Simulation summary

(110)-oriented silicon in which every top surface atom carries one H atom, etch step (*Si)(*SiH)2SiH + H2O(g) + H2O(g) → (*SiH)2SiH(OH) + *SiH + H2O(g) (H2O breaking the Si-Si back bond, with a second H2O as the proton's relay), supercell cross-section 1.25 nm²
functional: HSE06-D3(BJ)//r2SCAN+rVV10
remark: r2SCAN+rVV10 missed its lab check on barriers; a higher saddle may lie on the way; a lower path may exist; the saddle covers only a later part of the step
intrinsic activation barrier (referenced to the adsorbed reactants): 1.78 eV
E(TS) − E(separated reactants): 1.28 eV

rock-salt CaO with 2 Sr for Ca in 16 formula units, one quasi-random cell, stress-free, space group Fmmm, pseudocubic axes a ≤ b ≤ c
functional: r2SCAN+rVV10
remark: not checked against measurements
unit cell parameter a: 4.827 Å
unit-cell edge length b: 4.827 Å
cell length c: 4.827 Å
cell volume per formula unit: 28.11 Å3
maximum angular distortion of the unit cell from 90°: 0.1 °